First-principles data

We ran r2SCAN on an O atom (bonded to 2 In and 1 Ga; 3.22 Å from the defect) at interstitial H (charge +1; as a hydroxyl; nearest metals Ga at 2.5 Å, Ga at 2.5 Å, Zn at 2.6 Å, In at 2.9 Å and In at 3.2 Å) in low-density amorphous InGaZnO4 (4.75 g/cm³) (remark: not checked against measurements; a learned potential made the glass; the structure isn't a minimum in HSE06; without the cell's charged background, about 0.2 eV higher per unit of positive charge; with the core hole its sign may differ) and found that its initial-state O 1s binding-energy shift (relative to its element's mean in the defect-free film) is 0.12 eV and its initial-state O 1s binding-energy shift (relative to the same atom without the defect) is 0.15 eV.

We ran ωB97X-D3(BJ) on gaseous IrCl(CO)2⁻ (doublet, anion of: dicarbonylchloroiridium) and found that its Hirshfeld charge on the Ir atom is -0.12 e, its Hirshfeld charge on the Cl atom is -0.43 e, its least positive Hirshfeld charge on one carbonyl ligand is -0.24 e, its most positive Hirshfeld charge on one carbonyl ligand is -0.21 e, its Hirshfeld spin population on the Ir atom is 0.55 and its Hirshfeld spin population on the Cl atom is 0.08.

We ran PBEsol ΔSCF on r2SCAN+rVV10 geometries on a C atom (in C4H10AlO4; bonded to H, O and 2 C) of the adsorbed product of the step O-AlMe(OiPr)* + O3 → O-Al(OiPr)(OOOMe)* (earlier: AlMe2(OiPr) monomer binds at O-H and loses Me as CH4) on α-cristobalite SiO2(101) with 4.9 single silanols per nm² (coverage 0.61 per nm²) (remark: not checked against measurements; the product may have lower forms) and found that its core-level C 1s binding-energy shift (relative to C bonded to H, O and 2 C in gaseous AlMe2(OiPr)) is 0.03 eV.

When the reaction Ru(dmpd)2* → Ru(dmpd)* + dmpd* on Ru(10-15) (dmpd: 2,4-dimethylpentadienyl) is calculated with harmonic transition-state theory on RPBE//rev-vdW-DF2 (remark: DFT didn't follow the whole path), the log10 of the forward rate constant in s⁻¹ (200 °C) is 11.2, the log10 of the forward rate constant in s⁻¹ (300 °C) is 11.4, the log10 of the forward rate constant in s⁻¹ (400 °C) is 11.5, the log10 of the backward rate constant in s⁻¹ (300 °C, per site at unit coverages) is -12.7 and the log10 of the reaction probability per collision from the gas (300 °C) is 0.0.

We ran r2SCAN+rVV10 on polar orthorhombic (Pca21) HfO2 with Y on 6.25% of the cation sites and compensating vacancies on 1.56% of the O sites ((001) film at -2% biaxial strain, one quasi-random Hf30Y2O63 cell) and found that its density is 10.413 g/cm³ and its effective polar phonon frequency is 323 cm-1.

When the (311) twin grain boundary of β-Ga2O3 is calculated with PBEsol (remark: not checked against measurements; a lower structure may exist; the cut leaves faces that lie above the crystal's plain ones), the work of separation is 1.68 J/m².

We ran HSE06 at r2SCAN's lattice on a C atom occupying an As lattice site (C_As) in zinc-blende gallium monoarsenide (charge -1, Td symmetry) and found that its mean distance from C to 4 Ga neighbours (for the defect's C, 64-site cell, one k-point) is 2.052 Å.

We ran LAK on Li2Ca (space group Fd-3m) (r2SCAN structure) and found that its ballistic conductance per area (across the (001) plane) is 0.675 ×10¹⁵ S/m², its ballistic conductance per area (across the (110) plane) is 0.676 ×10¹⁵ S/m² and its ballistic conductance per area (across the (111) plane) is 0.663 ×10¹⁵ S/m².

We ran HSE06 on one added water molecule (whole or as two hydroxyls) in amorphous Ga-Zn oxide (Ga:Zn = 1:5) (at a site beside a void where it rests at charge 0 as two hydroxyls, with O bonded to Zn at 1.94 Å, Zn at 2.01 Å, Zn at 2.36 Å, and O bonded to Zn at 2.12 Å, Zn at 2.13 Å, Zn at 2.14 Å, Fermi level at the conduction band minimum, against water vapour) (remark: a learned potential made the glass; not checked against measurements, and a related check on crystals missed; without dispersion; one site in one model) and found that its formation energy (charge 0) is -1.54 eV.

When the gas-phase reaction [InH2(NMe2)]2 → 2 InH2(NMe2) is calculated with a collision-limit estimate on r2SCAN-D4//PBE0-D3(BJ) (remark: not checked against measurements), the log10 of an upper bound on the high-pressure rate constant in s⁻¹ (200 °C) is -1.8, the log10 of an upper bound on the high-pressure rate constant in s⁻¹ (300 °C) is 1.9 and the log10 of an upper bound on the high-pressure rate constant in s⁻¹ (400 °C) is 4.5.

We ran PBE0-D3(BJ)//ωB97X-D3(BJ) on electron-impact ion-pair formation from gas-phase CuBr2 giving CuBr⁺ and Br⁻ (remark: not checked against measurements; the double hybrid and the other functionals disagree) and found that its thermochemical threshold energy at 0 K is 8.53 eV.

We ran HSE06 on r2SCAN+rVV10 geometries on zinc blende GaN doped with 16.7% Dy on the cation sites (stress-free, one quasi-random Ga40Dy8N48 cell) (remark: not checked against measurements) and found that its energy relative to the wurtzite phase is 50.7 meV per formula unit.

We ran r2SCAN+rVV10//rev-vdW-DF2 on surface-bound HCOO on the (321) facet of molybdenum (1.11 nm² cell) (remark: at best metastable in rev-vdW-DF2; a forced packing, past saturation) and found that its mean formation energy per adsorbate (13.5 per nm², against H2O(g), CH4(g) and H2(g)) is 1.31 eV.

When HF2⁻ attack on a Si(OSiH3)3-OSiH3 cluster representing SiO2 with Si–O bond rupture in aqueous medium (3 further explicit waters, etchant at 1 mol/L, associative path) is calculated with LC-ωPBE-D3(BJ)/SMD//B3LYP-D4 (remark: this method missed its lab check; the change with temperature is unreliable), the log10 of the Eyring rate per bond in s⁻¹ (80 °C, 1 mol/L of etchant) is 1.8.

We ran LAK ΔSCF on r2SCAN geometries on a Ga atom (neighbours O at 1.87, 1.89 and 1.90 Å; H at 1.55 Å; nearest metal In at 3.02 Å; 1.55 Å from the defect) at interstitial H (charge -1; as H on metal; nearest metals Ga at 1.5 Å, In at 3.0 Å, In at 3.0 Å, Ga at 3.1 Å and Ga at 3.2 Å) in non-crystalline In-Ga oxide of metal composition In:Ga = 1:2 (remark: not checked against measurements; a learned potential made the glass; usually not the lowest form at this charge; without the cell's charged background, about 0.2 eV higher per unit of positive charge) and found that its core-level Ga 2p binding-energy shift (relative to its element's mean in the defect-free film) is 0.01 eV.

We ran r2SCAN with spin–orbit coupling + Boltzmann transport with a constant mean free path on hexagonal La7Ni3 (space group P6_3mc, No. 186) (r2SCAN structure) (remark: not checked against measurements) and found that its transverse orbital magnetoresistance Δρ/ρ (averaged over three axes, with field times mean free path at 100 T nm) is 5.8 %, its transverse orbital magnetoresistance Δρ/ρ (averaged over three axes, with field times mean free path at 1000 T nm) is 120 %, its longitudinal orbital magnetoresistance Δρ/ρ (averaged over three axes, with field times mean free path at 100 T nm) is 2.7 % and its longitudinal orbital magnetoresistance Δρ/ρ (averaged over three axes, with field times mean free path at 1000 T nm) is 36 %.